{"compound": "CaSnSiO5", "space_group": "C2/c", "method": "a calculation of effective masses (r2SCAN on HSE06's structure, without spin-orbit coupling)", "mean hole mass [mₑ]": 2.93, "density-of-states mass of the electrons [mₑ]": 0.44, "electron mass in the lightest direction [mₑ]": 0.41, "electron mass in the heaviest direction [mₑ]": 0.47, "electrons' distance to the next band at their edge [eV]": 2.76, "density-of-states mass of the holes [mₑ]": 6.81}
{"compound": "orthorhombic BaIn4Te", "space_group": "Cmcm", "method": "r2SCAN+rVV10", "formation energy [eV per atom]": -0.66}
{"compound": "rhombohedral Cs2Pd3PtH2", "space_group": "R-3m", "method": "r²SCAN", "volume [Å³ per atom]": 18.8}
{"compound": "orthorhombic BaCu2", "space_group": "Cmcm", "method": "r²SCAN", "density [g/cm³]": 4.75, "cohesive energy [eV/atom]": 3.21, "states at Fermi level [per eV per atom]": 0.534}
{"compound": "CsI2F", "space_group": "P4/mmm", "method": "r2SCAN+rVV10", "volume [Å³ per atom]": 37.1}
{"compound": "NaBCNH3", "space_group": "P-3m1", "method": "HSE06", "volume [Å³ per atom]": 12.2}
{"compound": "hexagonal Ta3SeI7", "space_group": "P63mc", "method": "HSE06", "calculated band gap [eV]": 1.25}
{"compound": "rhombohedral KRhO2", "space_group": "R-3m", "method": "GW (G0W0@r2SCAN)", "calculated band gap [eV]": 2.98}